RbK2NaBr4 [P2/m], +3% biaxial strain in the (001) plane by GGA-PBEsol → strain energy 3.943 meV atom⁻¹, half-trace of the in-plane stress tensor (compression negative) 0.598 GPa